quadruple perovskite CaCu3Fe4O12 (space group #204) | r²SCAN+U | E_f -1.40 eV per atom